When Lu3O4Cl in Cmcm, No. 63 is calculated with DFT-PBE, the mass density is 8.73 g/cm3, the formation energy with respect to competing phases is 58 meV per atom and the cohesive energy (E_coh) is 6.59 eV/atom.

When cubic double perovskite Sr2ScTaO6 is calculated with DFT-r2SCAN, the V/N is 13.2 A^3/atom.